DFT results

- monoclinic Hf<sub>3</sub>TiO<sub>8</sub> in Pm, #6, La<sub>Hf</sub> (site 3 of 3), 1 of 12 replaced: DFT (PBEsol) net spin moment of the cell 0.982 μB, largest spin moment on one atom 0.171 μB
- ZrTiNbN3 in C2/c, (010) surface, 9.3 Å film: HSE12s work function 2.82 eV
- β-InSe, Au<sub>Se</sub>, 1 of 16 replaced: r²SCAN+D3(BJ) (remark: doubtful) substitution energy 2.52 eV
- tetragonal Li<sub>6</sub>S<sub>2</sub>Se in I4/mmm, #139, (101) surface, 4.0 Å thick film: DFT (PBEsol) mean distance to the nearest neighbour 2.399 Å, distance between the film's outermost nuclei 3.119 Å, shortest distance between two atoms 2.362 Å